DFT results

Si9C (Imm2), (100)-oriented surface, film thickness 5.5 Å; GGA-PBEsol; surface energy 1.3 J/m²